| compound | case | method | shortest bond from adsorbate B to surface W [Å] |
|---|---|---|---|
| BH3 adsorbed on bare W(110) | coverage 0.88 per nm², intact | rev-vdW-DF2 | 2.28 |